PBE predicts that rhombohedral ordered Ge2.5Si0.5N4 (space group R-3m, no. 166) (+2.25% equibiaxial strain in (11-20), other strain components zero) has a mean in-plane stress, positive in tension of 11.98 GPa. PET-OMAD-S+D3(BJ) (machine-learned potential) predicts that trigonal Al3PAsSb (space group P3m1, no. 156) (under uniaxial strain of +2% in the [11-20] direction) (remark: without LO-TO splitting) has a highest zone-center phonon frequency of 429 cm⁻¹.